{"compound": "monoclinic Sc3AsTe3", "space_group": "P21/m, monoclinic", "system": "electrons as charge carriers", "method": "r2SCAN with spin–orbit coupling", "remark": "The undoped crystal's own electrons and holes change the coefficient by 10 μV/K or more up to 10²⁰ per cm³ at 300 K, up to 10²¹ at 600 K and up to 10²¹ at 900 K, and the second set's often at heavier doping and lower temperature too. Those values hang on the overlap, and on giving electrons and holes the same relaxation time. r2SCAN can close a real gap", "highest power factor over relaxation time (300 K) [×10¹⁰ W/(m K² s)]": 3.5, "highest power factor over relaxation time (600 K) [×10¹⁰ W/(m K² s)]": 6.7, "highest power factor over relaxation time (900 K) [×10¹⁰ W/(m K² s)]": 13}